formula; system; method; remark; energy relative to 0.667 rutile TiO2 + 0.333 rutile SnO2 [meV per formula unit]
a (100) superlattice of rutile TiO2 and SnO2; 2 and 1 cation planes in turn, stress-free; r²SCAN+rVV10; "not checked against measurements; the rutile cell can't hold a distortion that may lower it"; 54.1